crystal  symmetry  case  theory  remark  result
monoclinic HfO2  P21/c  Mg on Hf's site next to W on Hf's site, charge +1, spin 1/2, about C1 symmetry, nucleus: Hf with 7 O at 2.03 to 2.21 Å, 2.17 Å from the atom with the most spin  DD-PBE0 on HSE06 geometries  this charge is never the stable one; the isotropic part lacks core polarization  isotropic ¹⁷⁷Hf hyperfine coupling a -18.3 MHz; axial ¹⁷⁷Hf hyperfine coupling b (A∥ = a + 2b) -0.84 MHz
amorphous SiO2 with 4.1 OH per nm²  -  etch step (*O)2SiF2 + H(g) → (*O)SiF2• + *OH (H• breaking the Si-O back bond, from the O side; once the site has reacted with 1 HF), at a site with one Si that starts bonded to F at 1.57, F at 1.58, O at 1.60 and O at 1.61 Å, whose 1.61 Å bond breaks, 1.45 nm² cell  RPBE//r2SCAN+rVV10  not checked against measurements; one patch of a glass that a learned potential made; one site of one small amorphous model; the surface is metastable, as it has a lower form  adsorption energy before reaction (negative if bound) 0.12 eV
α-gallium nitride  -  Cd–Fe complex (Cd<sub>Ga</sub>–Fe<sub>Ga</sub>), charge 0, spin 2, about C1 symmetry, nucleus: Cd with 4 N at 2.16 to 2.24 Å, part of the defect, 3.2 Å from the atom with the most spin  r2SCAN on HSE06 geometries  -  net spin on the atom (in its Voronoi cell) -0.004 electrons
baddeleyite (zirconia)  -  Rh incorporated on the Zr sublattice (Rh<sub>Zr</sub>), charge -2, spin 1/2, about C1 symmetry, nucleus: Rh with 5 O at 2.02 to 2.19 Å, part of the defect and with the most spin  r2SCAN on HSE06 geometries  this charge is never the stable one  net spin on the atom (in its Voronoi cell) 0.809 electrons
Si on Ga's site with added H near the interface of Si3N4 on the polar faces of Al0.25Ga0.75N  -  3.2 Å into the Al0.25Ga0.75N from interface 1, the metal face, (0001), of Al0.25Ga0.75N against Si3N4  DFT-HSE06  one site in one model; not checked against measurements  binding energy (positive if bound) relative to interstitial H 5.8 Å into the Al0.25Ga0.75N (Fermi level at the CBM of Al0.25Ga0.75N) 0.40 eV
MoF<sub>5</sub> on Si-terminated tetragonal MoSi<sub>2</sub>(112) with 6.5 CH<sub>3</sub> nm⁻² preadsorbed  -  in-plane cell area 1.24 nm²  r2SCAN+rVV10//rev-vdW-DF2  the layer has a lower arrangement that the search missed; may include a further rebuilding of the surface; a rough estimate, and no saddle  energy to press the molecule through the layer, relative to the gas -0.18 eV
Si<sub>0.5</sub>Ge<sub>0.5</sub>(100)-(2×1) surface, each dimer atom capped by one F  -  etch step (*Si)2SiF2 + F(g) → (*Si)SiF3 + *Si• (F• breaking the Si-Si back bond; once the site has reacted with 1 F2), site Si initially bonded to F (1.59 Å), F (1.59 Å), Si (2.34 Å) and Si (2.35 Å), 1.22 nm² cell  HSE06-D3(BJ)//r2SCAN+rVV10 with a ωB97M-V cluster correction  not checked against measurements; its electronic state is in doubt; one random arrangement of the alloy  reaction energy (from the separated reactants to the product) -3.89 eV
gaseous Cu(OH)(iPr-amd)  -  name: (N,N'-diisopropylacetamidinato)(hydroxo)copper  binary-encounter-Bethe (BEB) theory on Hartree-Fock orbitals with an ωB97M-V threshold  not checked against measurements  total electron-impact ionization cross section at 8 eV 0.0875 Å²; total electron-impact ionization cross section at 10 eV 0.484 Å²; total electron-impact ionization cross section at 12 eV 0.931 Å²; total electron-impact ionization cross section at 15 eV 2.81 Å²; total electron-impact ionization cross section at 20 eV 8.24 Å²; total electron-impact ionization cross section at 30 eV 16.9 Å²
bixbyite In2O3  Ia-3  Zn on In's site, C2-symmetric In site, neutral, 1 unpaired electron  r2SCAN + T-matrix and Boltzmann transport  this method missed its lab check; leaves out scattering by the defect's spin or reorientation; the change in the bonds probably reaches beyond the atoms calculated; sensitive to a small gap between the defect's levels  lattice thermal conductivity at 300 K (1e17 defects/cm³) 13.4 W/(m K); lattice thermal conductivity at 300 K (1e18 defects/cm³) 13.4 W/(m K); lattice thermal conductivity at 300 K (1e19 defects/cm³) 13.3 W/(m K); lattice thermal conductivity at 300 K (1e20 defects/cm³) 12.4 W/(m K); lattice thermal conductivity at 300 K (1e21 defects/cm³) 8.72 W/(m K)
interstitial hydrogen in amorphous indium gallium zinc oxide (In:Ga:Zn = 4:1:1)  -  independent structural model 6 with 174 atoms  HSE06 + transition-state theory with r2SCAN prefactors  a learned potential made the glass; the activation energy is too high, to judge by measurements  log10 of the diffusivity's Arrhenius prefactor in cm²/s (charge +1, 100 to 400 °C) 0.5
amorphous oxide with a metal composition of In:Ga:Zn = 3:1:1  -  Ga atom (bonded to 5 O at 1.84 to 2.02 Å), defect-free, melt-quenched sample 8  HSE06 on r2SCAN geometries  such values missed their lab check; a learned potential made the glass  quadrupole coupling C_Q of ⁷¹Ga 13.2 MHz
Cl adsorbed on clean Rh(111), coverage 8.0 nm⁻²  -  reaction HCl(g) → Cl(surface) + 1/2 H2(g), surface area of 0.75 nm² per cell  r2SCAN+rVV10  this method missed its lab check; r2SCAN+rVV10's magnetism here may be an artefact  mean reaction energy (from zero up to this coverage) -1.07 eV
H/Si(001)-(2×1) (fully covered apart from the reacting sites)  -  band of the Si-Cl stretch of Cl bonded to Si (mixed with the motion of the slab's own bonds; rock of SiH3 bonded to Si; one mode per cell) at the reacting site after the step SiH3Cl(g) → SiH3* + Cl* (at the two atoms of one dimer (bare Si and bare Si)), in-plane cell area of 2.4 nm²  rev-vdW-DF2  the product may have lower forms  mean length of the stretching bonds 2.107 Å
Ir adatom on Mg(0001)  -  -  r2SCAN+rVV10  the adatom is metastable, as it's lower once it enters or rearranges the surface  energy change on exchange with a surface atom -2.605 eV
lone hafnium atom on a free-standing one-layer GaSe membrane with one missing Se atom in the top face  -  -  RPBE on r2SCAN+rVV10 geometries  the same calculation in r2SCAN+rVV10 missed its lab check; a lower state that displaces an atom of the sheet isn't counted  binding energy (at its deepest site, against the free atom, positive if bound) 3.93 eV; energy relative to an adatom on the pristine sheet (at its deepest site) -3.46 eV
β-silicon nitride  #176  Ge–Hf complex (Ge<sub>Si</sub>–Hf<sub>Si</sub>), energetically preferred configuration in each charge state  DD-r2SCAN  the pair may not be bound; not checked against measurements  lowest principal value of the elastic dipole (positive if it expands the crystal) (charge 0) 20.1 eV; middle principal value of the elastic dipole (positive if it expands the crystal) (charge 0) 28.0 eV; highest principal value of the elastic dipole (positive if it expands the crystal) (charge 0) 32.7 eV
amorphous In-Ga-Zn oxide (In:Ga:Zn = 1:3:6)  -  O atom (bonded to 1 Ga and 2 Zn at 1.82 to 1.97 Å), defect-free, quenched sample 6  HSE06 on r2SCAN geometries  such values missed their lab check; a learned potential made the glass; the sign means little, as η is near 1  quadrupole coupling C_Q of ¹⁷O -4.79 MHz
wurtzite aluminum nitride  #186  Sb incorporated on the N sublattice (Sb<sub>N</sub>), charge -1, spin 1/2, about Cs symmetry, nucleus: N with 4 Al at 1.84 to 1.90 Å, 3.22 Å from the atom with the most spin  DFT-HSE06  -  principal ¹⁴N hyperfine value (smallest in size) 29.7 MHz; principal ¹⁴N hyperfine value (middle in size) 29.9 MHz; principal ¹⁴N hyperfine value (largest in size) 36.0 MHz; core-polarization part of the isotropic ¹⁴N hyperfine coupling -1.38 MHz
4H-silicon carbide  #186  Mg–C complex (Mg<sub>Si</sub>–C<sub>i</sub>), Si k-site, spin moment 0 μB at q = +2, 1 μB at q = +1, not the ground-state structure at q = +1 but a metastable one  HSE06 + one-dimensional multiphonon theory  the same atoms are lower as another defect; such values missed their lab check badly, and real capture can be far faster  direct multiphonon capture cross-section at 300 K (hole capture at charge +1) 5.9e-19 cm²; direct multiphonon capture cross-section at 150 K (hole capture at charge +1) 7.7e-20 cm²; direct multiphonon capture cross-section at 450 K (hole capture at charge +1) 1.8e-18 cm²; direct multiphonon capture coefficient at 300 K (hole capture at charge +1) 5.3e-12 cm³/s; activation energy of the capture cross-section near 300 K (hole capture at charge +1) 0.07 eV
Co  Fm-3m  solute Si on the (111) surface, unreconstructed, with the B step (close-packed, with a triangular microfacet), on the vicinal (332) surface with terraces 11.3 Å wide, one Si per 7.3 Å of step, with Si in place of a top-layer Co atom at the step's foot  DFT-PBEsol  -  height above the unrelaxed step edge -2.00 Å; offset from the unrelaxed step edge towards the lower terrace 0.76 Å; shortest Si-Co distance 2.39 Å
hydroxylated α-Al2O3(0001), with 15.3 bridging OH per nm²  -  Al atom (in C3H8AlO2; bonded to 2 O, and to 3 O of the surface) of the adsorbed product of the step O-AlMe(OiPr)* + H2O → O-Al(OH)(OiPr)* + CH4 (earlier: AlMe2(OiPr) monomer binds at O-H and loses Me as CH4), coverage 0.73 per nm²  HSE06 ΔSCF on r2SCAN+rVV10 geometries  its lab check passed, but had no case like this; the product may have lower forms  core-level Al 2p3/2 binding-energy shift (relative to the substrate's own line) 0.37 eV
Nb at the Ru(0001)/β-Si<sub>3</sub>N<sub>4</sub>(0001) coincidence interface  -  1.58 nm² of interface per solute atom, surface cell ratio 25:3, relative rotation 30°, residual Si<sub>3</sub>N<sub>4</sub> strain 2.6% / 2.6%  DFT-r2SCAN  not checked against measurements; an idealized interface, with no sites tried inside the Si3N4; the fracture surfaces are metastable  free-surface segregation energy from a substitutional site in bulk Ru (negative if bound) (solute on the Ru fracture surface) -0.54 eV
cassiterite (tin dioxide)  -  Si incorporated on the O sublattice (Si<sub>O</sub>)  DFT-r2SCAN  -  Bader charge of the Si atom (defect charge +5) 3.30 e
amorphous InGaZnO4 of low density (5.24 g/cm³)  -  O atom (neighbours Ga at 1.82 Å (which has 4 O), Zn at 1.94 Å (4 O), Zn at 1.96 Å (4 O)), defect-free, quenched sample 7, 1 eV broadening, energy scale calibrated to ZnO's measured peak  r2SCAN with a full core hole  not checked against measurements; a learned potential made the glass  peak cross-section of the O K-edge absorption (1st of 3 peaks) 0.96 Mb; peak cross-section of the O K-edge absorption (2nd of 3 peaks) 0.94 Mb; peak cross-section of the O K-edge absorption (3rd of 3 peaks) 0.37 Mb